We ran GGA-PBE on the (10-10) surface of W2Mo (space group P-3m1) (11.5 Å film) and found that its work function is 4.28 eV.

Experimentally, VO2 (P21/c) has a work function of 4.81 eV. We ran GGA-PBEsol on the (100) surface of rutile VO2 (space group P42/mnm) (4.5 Å film) and found that its work function is 5.45 eV.